DFT results

When interstitial fluorine at the (210)[001] Σ5 symmetric tilt grain boundary of L1₂ Al3Sc (most stable interstitial site, one solute atom per 1.12 nm²) is calculated with r2SCAN meta-GGA (remark: not checked against measurements), the ΔE for moving the solute from an interstitial site in bulk Al3Sc to the segregation site (negative = downhill) is -1.07 eV.